With rev-vdW-DF2, we obtain for the band of the rock of CH3 bonded to Si (the 3rd highest in wavenumber of 3 such; one mode per cell) at the reacting site after the step SiHMe3 → SiMe3* + H* on bare Ir(111) surface (computational cell 1.0 nm² in area) (remark: such values missed their lab check in r2SCAN+rVV10; the product may have lower forms) a harmonic wavenumber of 652 cm-1.
With HISS, we obtain for vacant O site near the junction of HfSiO₄ with the (001) surface of Si (2.7 Å into the amorphous HfSiO4 from interface 1, the upper (001) face of Si against HfSiO4, total charge +1, reaction: H in the O vacancy → the vacancy + H on a nearby anion) (remark: one path at one site in one model; the products have a lower arrangement; not checked against measurements) a reverse barrier of 0.14 eV and an energy of reaction (final minus initial state) of 1.76 eV.
Calculations on an ordered monolayer of the carboxylic acid C13H26O2 (R-COOH → RCOO* + H*, R = dodecyl, H* on a surface anion) on bare TiO₂(110) in the rutile structure with BEEF-vdW on rev-vdW-DF2 geometries (remark: not checked against measurements; sensitive to the slab's thickness; a small difference, which magnifies errors; at one density or more, not every molecule is bonded to the surface; at one density or more, protons moved, so the layer isn't quite the equation's product) yield a reaction energy ΔE_r per molecule inserted into the monolayer (from 3.49 to 5.23 molecules/nm², negative if downhill) of -1.1 eV.
Calculations on the gas-phase ion-pair formation e⁻ + WF5(NH2) → WF4(NH2)⁺ + F⁻ + e⁻ with CCSD(T)//ωB97X-D3(BJ) (remark: not checked against measurements) yield a thermochemical threshold E_th(0 K) of 9.58 eV.